DFT results

## cubic Nb6OsPt in #200, (110) slab
DFT-r2SCAN results
work function: 3.94 eV

## orthorhombic Ba2CdSe3 in #62
DFT-r2SCAN results
ion-clamped dielectric constant (r²SCAN): 5.61